Computed values

compound, space group, theory, mixing energy relative to Ag2Te2O7 and Na2Te2O7 in the Imma structure [meV per atom]
NaAg3Te4O14, C2/m, DFT-PBEsol, -1.498